First-principles data

Compound; System; Method; Remark; Quadrupole coupling C_Q of ¹⁷O [MHz]
amorphous In-Ga-Zn oxide (In:Ga:Zn = 10:1:1); "O atom (bonded to 2 In and 1 Zn; 3.13 Å from the defect) at an O vacancy (charge +2; the missing O was bonded to 3 In; nearest metals In at 2.1 Å, In at 2.3 Å, In at 2.5 Å, In at 2.9 Å and In at 3.4 Å)"; LAK on r²SCAN geometries; "such values missed their lab check; a learned potential made the glass"; 5.20
amorphous InGaZnO4 of low density (4.75 g/cm³); "O atom (bonded to 2 In and 1 Ga; 3.31 Å from the defect) at interstitial H (charge +1; as a hydroxyl; nearest metals Zn at 2.6 Å, Zn at 2.6 Å and In at 3.1 Å)"; LAK on r²SCAN geometries; "such values missed their lab check; a learned potential made the glass"; 3.92
amorphous In-Ga-Zn oxide (In:Ga:Zn = 1:2:1); "O atom (bonded to 1 In, 2 Ga and 1 Zn; 3.38 Å from the defect) at an O vacancy holding one H (charge -1; as H on metal; the missing O was bonded to 1 In and 2 Ga; nearest metals Ga at 1.9 Å, In at 2.5 Å, Ga at 2.7 Å, In at 3.0 Å and In at 3.6 Å)"; LAK on r²SCAN geometries; "such values missed their lab check; a learned potential made the glass; metals trap two of the electrons, and in HSE06 such forms are almost never as stable as charge +1; includes a lasting rearrangement of the glass"; 1.13
In-Ga-Zn oxide (amorphous, 1:4:1 metal atomic ratio); "O atom (bonded to 1 In, 1 Ga and 2 Zn; 3.36 Å from the defect) at an O vacancy holding one H (charge -1; as H on metal; the missing O was bonded to 3 Ga; nearest metals Ga at 1.5 Å, Ga at 1.6 Å, Ga at 2.1 Å, Ga at 2.7 Å and Ga at 3.4 Å)"; LAK on r²SCAN geometries; "such values missed their lab check; a learned potential made the glass; metals trap two of the electrons, and in HSE06 such forms are almost never as stable as charge +1"; -1.84